Within r2SCAN meta-GGA, Co1 Fe1 Si1 Ti1 (F-43m) is found to have a volume of 11.6 Å3/atom.

Cl6 Li2 U1 (P-31m) was studied in HSE06 hybrid DFT, where its maximum phonon frequency ω_max at Γ (HSE06, no NAC) equals 300 cm-1, its maximum IR mode intensity calculated with HSE06 equals 1642 km/mol per formula unit, its HSE06 total integrated infrared absorption intensity per unit volume equals 13.70 km/mol per Å³, its HSE06 IR intensity ratio I_max/ΣI equals 56 % and its position of the strongest IR peak (HSE06) equals 169 cm-1.

Cd1 Mg3 S4 (P-43m) was studied in G0W0 from r2SCAN (with r2SCAN's spin-orbit coupling added), where its calculated smallest direct gap from G0W0 with spin-orbit coupling equals 4.53 eV and its calculated offset of the smallest direct gap above the band gap in G0W0 with SOC equals 0.00 eV.

Within r2SCAN meta-GGA, Mn6CoRu (Cmmm) is found to have a bulk modulus B of 118 GPa.